Calculations on Hg substituting for Ag in AgZnGaS3 in Cm (1 in 6) with DFT (r2SCAN) yield a computed widest gap near the Fermi level of 0.969 eV and a computed gap between filled and empty levels of 0.000 eV.